Computed values

| Formula | Space group | Case | Theory | Volume [Å³/atom] |
|---|---|---|---|---|
| Hg3S2Se | R3m | - | LDA | 25.9 |
| Heusler Ru2TiSi | - | uniaxially strained by +1% along [110] | r²SCAN | 13.3 |
| Ag2Cs4PAs | Amm2 | +0.8% (100) biaxial strain | PET-MAD-S 1.6 (machine-learned potential) | 36.3 |
| Cu3Mg2Ba | P4/mmm | - | HSE06 | 20.4 |
| AgAu5Sb | P4/mmm | -1.5% (100) biaxial strain | PBEsol | 19.0 |
| Mo3NbTiTa | P2_1/m | - | PBEsol | 16.1 |
| BeTe | F-43m | -1.2% uniaxial strain along [110] | LDA | 21.3 |
| Cd2Pb4Se5Te | P-3m1 | - | LDA | 26.0 |